Calculated properties

crystal & symmetry & case & method & result \\
\hline
HfZrTi$_{2}$Ni$_{2}$Ru$_{2}$ & P-4m2, no. 115 & - & hybrid DFT (HSE06) & c$_{33}$ 222.4 GPa; c$_{44}$ 52.09 GPa; ν$_{VRH}$ 0.390; polycrystalline longitudinal elastic wave velocity v$_{l}$ 5.121 km/s; polycrystalline shear wave velocity 2.172 km/s; Θ$_{D}$ (elastic) 294.6 K \\
thallium scandium fluoride TlScF$_{6}$ & R-3, no. 148 & - & hybrid DFT (HSE06) & c$_{33}$ 45.19 GPa; c$_{44}$ 21.04 GPa; ν$_{VRH}$ -0.007; polycrystalline longitudinal elastic wave velocity v$_{l}$ 2.777 km/s; polycrystalline shear wave velocity 1.971 km/s; Θ$_{D}$ (elastic) 245.3 K \\
titanium nickel silicide TiNi$_{6}$Si & P4/mmm, no. 123 & - & hybrid DFT (HSE06) & c$_{33}$ 316.1 GPa; c$_{44}$ 143.3 GPa; ν$_{VRH}$ 0.292; polycrystalline longitudinal elastic wave velocity v$_{l}$ 6.686 km/s; polycrystalline shear wave velocity 3.625 km/s; Θ$_{D}$ (elastic) 544.1 K \\
Pb$_{2}$Mo$_{2}$NO$_{5}$ & P4/mmm, no. 123 & - & DFT (PBEsol) & c$_{33}$ 343.4 GPa; c$_{44}$ 56.19 GPa; ν$_{VRH}$ 0.346; polycrystalline longitudinal elastic wave velocity v$_{l}$ 5.723 km/s; polycrystalline shear wave velocity 2.778 km/s; Θ$_{D}$ (elastic) 400.3 K \\
RuTi4Al5 & P4/mmm & - & DFT (r2SCAN) & c$_{33}$ 158.7 GPa; c$_{44}$ 119.2 GPa; ν$_{VRH}$ 0.248; polycrystalline longitudinal elastic wave velocity v$_{l}$ 7.165 km/s; polycrystalline shear wave velocity 4.145 km/s; Θ$_{D}$ (elastic) 547.6 K \\
LuPd4 & I4/m & - & DFT (r2SCAN) & c$_{33}$ 189.3 GPa; c$_{44}$ 63.44 GPa; ν$_{VRH}$ 0.359; polycrystalline longitudinal elastic wave velocity v$_{l}$ 4.186 km/s; polycrystalline shear wave velocity 1.962 km/s; Θ$_{D}$ (elastic) 258.6 K \\
Ti$_{6}$Ge$_{2}$Pt & P-62m, no. 189 & - & DFT (PBEsol) & c$_{33}$ 171.7 GPa; c$_{44}$ 90.83 GPa; ν$_{VRH}$ 0.301; polycrystalline longitudinal elastic wave velocity v$_{l}$ 5.749 km/s; polycrystalline shear wave velocity 3.070 km/s; Θ$_{D}$ (elastic) 404.9 K \\
HfSiTe & P4/nmm & on the lattice of HfSiSe & DFT (PBEsol) & c$_{33}$ 236.3 GPa; c$_{44}$ 136.6 GPa; ν$_{VRH}$ 0.255; polycrystalline longitudinal elastic wave velocity v$_{l}$ 5.540 km/s; polycrystalline shear wave velocity 3.178 km/s; Θ$_{D}$ (elastic) 403.6 K \\
LaCoAl$_{6}$ intermetallic & P4/mmm, no. 123 & lattice fixed to that of LaCoGa$_{6}$ & DFT (r2SCAN) & c$_{33}$ 209.5 GPa; c$_{44}$ 53.22 GPa; ν$_{VRH}$ 0.262; polycrystalline longitudinal elastic wave velocity v$_{l}$ 6.638 km/s; polycrystalline shear wave velocity 3.768 km/s; Θ$_{D}$ (elastic) 476.7 K \\
indium monosulfide & P-3m1, no. 164 & - & r2SCAN+D3(BJ) & c$_{33}$ 30.78 GPa; c$_{44}$ 10.81 GPa; ν$_{VRH}$ 0.259 \\
Sc$_{4}$CP$_{2}$ & I4/mmm, no. 139 & - & DFT (r2SCAN) & c$_{33}$ 237.6 GPa; c$_{44}$ 42.52 GPa; ν$_{VRH}$ 0.258; polycrystalline longitudinal elastic wave velocity v$_{l}$ 7.399 km/s; polycrystalline shear wave velocity 4.229 km/s; Θ$_{D}$ (elastic) 536.1 K \\
Sc5Co4Si & P4/mmm & - & DFT (r2SCAN) & c$_{33}$ 171.0 GPa; c$_{44}$ 63.79 GPa; max. atomic spin moment m$_{s}$ 1.295 μB; ν$_{VRH}$ 0.241; polycrystalline longitudinal elastic wave velocity v$_{l}$ 5.964 km/s; polycrystalline shear wave velocity 3.482 km/s \\
vanadium molybdenum titanium nitride V$_{2}$MoTiN$_{4}$ & P-6m2, no. 187 & lattice fixed to that of V$_{2}$MoCrN$_{4}$ & DFT (r2SCAN) & c$_{33}$ 872.5 GPa; c$_{44}$ 264.4 GPa; ν$_{VRH}$ 0.254; polycrystalline longitudinal elastic wave velocity v$_{l}$ 10.07 km/s; polycrystalline shear wave velocity 5.785 km/s; Θ$_{D}$ (elastic) 926.4 K \\
ZrGe$_{2}$O$_{6}$ & P-31m, no. 162 & - & DFT (PBEsol) & c$_{33}$ 307.6 GPa; c$_{44}$ 144.3 GPa; ν$_{VRH}$ 0.277; polycrystalline longitudinal elastic wave velocity v$_{l}$ 8.076 km/s; polycrystalline shear wave velocity 4.487 km/s; Θ$_{D}$ (elastic) 679.8 K \\
BaBiSbO6 & P312 & - & DFT (r2SCAN) & c$_{33}$ 94.67 GPa; c$_{44}$ 32.74 GPa; ν$_{VRH}$ 0.313; polycrystalline longitudinal elastic wave velocity v$_{l}$ 4.675 km/s; polycrystalline shear wave velocity 2.440 km/s; Θ$_{D}$ (elastic) 318.1 K \\
Ta$_{4}$AlSn intermetallic & I422, no. 97 & - & DFT (r2SCAN) & c$_{33}$ 303.5 GPa; c$_{44}$ 112.8 GPa; ν$_{VRH}$ 0.304; polycrystalline longitudinal elastic wave velocity v$_{l}$ 4.731 km/s; polycrystalline shear wave velocity 2.509 km/s; Θ$_{D}$ (elastic) 317.2 K \\
Ba$_{3}$As$_{2}$P & P-62m, no. 189 & - & DFT (PBEsol) & c$_{33}$ 58.66 GPa; c$_{44}$ 23.85 GPa; ν$_{VRH}$ 0.301; polycrystalline longitudinal elastic wave velocity v$_{l}$ 3.580 km/s; polycrystalline shear wave velocity 1.911 km/s; Θ$_{D}$ (elastic) 196.5 K \\
lithium calcium lutetium fluoride LiCaLuF$_{6}$ & P3, no. 143 & - & DFT (PBEsol) & c$_{33}$ 169.3 GPa; c$_{44}$ 59.33 GPa; ν$_{VRH}$ 0.286; polycrystalline longitudinal elastic wave velocity v$_{l}$ 5.139 km/s; polycrystalline shear wave velocity 2.815 km/s; Θ$_{D}$ (elastic) 418.9 K \\
TaMoSi$_{2}$C$_{4}$ & P3m1, no. 156 & - & DFT (r2SCAN) & c$_{33}$ 395.8 GPa; c$_{44}$ 59.86 GPa; ν$_{VRH}$ 0.309; polycrystalline longitudinal elastic wave velocity v$_{l}$ 7.173 km/s; polycrystalline shear wave velocity 3.768 km/s; Θ$_{D}$ (elastic) 548.5 K \\
Hf$_{2}$ReRh intermetallic & P4/mmm, no. 123 & - & DFT (r2SCAN) & c$_{33}$ 365.4 GPa; c$_{44}$ 77.21 GPa; ν$_{VRH}$ 0.306; polycrystalline longitudinal elastic wave velocity v$_{l}$ 4.609 km/s; polycrystalline shear wave velocity 2.435 km/s; Θ$_{D}$ (elastic) 314.1 K \\
niobium silicide Nb$_{3}$Si$_{2}$ & P4/mbm, no. 127 & - & SG4 & c$_{33}$ 307.3 GPa; c$_{44}$ 142.5 GPa; ν$_{VRH}$ 0.253; polycrystalline longitudinal elastic wave velocity v$_{l}$ 7.206 km/s; polycrystalline shear wave velocity 4.141 km/s; Θ$_{D}$ (elastic) 548.4 K \\
LaAuSi & P63mc & - & DFT (PBEsol) & c$_{33}$ 96.88 GPa; c$_{44}$ 44.58 GPa; ν$_{VRH}$ 0.303; polycrystalline longitudinal elastic wave velocity v$_{l}$ 4.128 km/s; polycrystalline shear wave velocity 2.196 km/s; Θ$_{D}$ (elastic) 258.4 K \\
BaAt$_{2}$ & P-3m1, no. 164 & - & HSE06+D3 & c$_{33}$ 8.39 GPa; c$_{44}$ 2.43 GPa; ν$_{VRH}$ 0.295 \\
Ca$_{2}$PdGa$_{3}$Al$_{4}$ intermetallic & P-4m2, no. 115 & - & hybrid DFT (HSE06) & c$_{33}$ 133.6 GPa; c$_{44}$ 29.91 GPa; ν$_{VRH}$ 0.311; polycrystalline longitudinal elastic wave velocity v$_{l}$ 5.060 km/s; polycrystalline shear wave velocity 2.651 km/s; Θ$_{D}$ (elastic) 327.0 K \\
CsBiS2 & R3m & on the lattice of CsBiSe2 & DFT (LDA) & c$_{33}$ 57.81 GPa; c$_{44}$ 13.33 GPa; ν$_{VRH}$ 0.226; polycrystalline longitudinal elastic wave velocity v$_{l}$ 3.067 km/s; polycrystalline shear wave velocity 1.826 km/s; Θ$_{D}$ (elastic) 189.0 K \\
Os$_{4}$Pt$_{5}$ intermetallic & I4/mmm, no. 139 & - & DFT (r2SCAN) & c$_{33}$ 521.2 GPa; c$_{44}$ 178.1 GPa; ν$_{VRH}$ 0.294; polycrystalline longitudinal elastic wave velocity v$_{l}$ 4.923 km/s; polycrystalline shear wave velocity 2.659 km/s; Θ$_{D}$ (elastic) 360.4 K \\
Ru$_{8}$Ga intermetallic & I4/mmm, no. 139 & lattice fixed to that of Cu$_{8}$Ga & DFT (PBEsol) & c$_{33}$ 827.6 GPa; c$_{44}$ 338.9 GPa; ν$_{VRH}$ 0.305; polycrystalline longitudinal elastic wave velocity v$_{l}$ 8.165 km/s; polycrystalline shear wave velocity 4.325 km/s; Θ$_{D}$ (elastic) 635.2 K \\
copper tin antimonide Cu$_{4}$SnSb & P4mm, no. 99 & - & DFT (PBEsol) & c$_{33}$ 194.5 GPa; c$_{44}$ 38.83 GPa; ν$_{VRH}$ 0.327; polycrystalline longitudinal elastic wave velocity v$_{l}$ 4.339 km/s; polycrystalline shear wave velocity 2.200 km/s; Θ$_{D}$ (elastic) 294.0 K \\
Pt$_{2}$Pb$_{3}$ intermetallic & P-3m1, no. 164 & - & AM05 & c$_{33}$ 94.10 GPa; c$_{44}$ 25.60 GPa; ν$_{VRH}$ 0.399; polycrystalline longitudinal elastic wave velocity v$_{l}$ 2.812 km/s; polycrystalline shear wave velocity 1.155 km/s; Θ$_{D}$ (elastic) 135.3 K \\
copper(I) perrhenate & I4$_{1}$cd, no. 110 & - & DFT (r2SCAN) & c$_{33}$ 56.64 GPa; c$_{44}$ 12.86 GPa; ν$_{VRH}$ 0.391; polycrystalline longitudinal elastic wave velocity v$_{l}$ 3.183 km/s; polycrystalline shear wave velocity 1.348 km/s; Θ$_{D}$ (elastic) 184.5 K \\
Sr5Se4Te & I4/m & - & DFT (PBEsol) & c$_{33}$ 100.4 GPa; c$_{44}$ 19.53 GPa; ν$_{VRH}$ 0.238; polycrystalline longitudinal elastic wave velocity v$_{l}$ 4.103 km/s; polycrystalline shear wave velocity 2.407 km/s; Θ$_{D}$ (elastic) 252.5 K \\
CrW3C2N2 & P3m1 & - & DFT (PBEsol) & c$_{33}$ 861.4 GPa; c$_{44}$ 272.1 GPa; ν$_{VRH}$ 0.222; polycrystalline longitudinal elastic wave velocity v$_{l}$ 7.265 km/s; polycrystalline shear wave velocity 4.343 km/s; Θ$_{D}$ (elastic) 672.5 K \\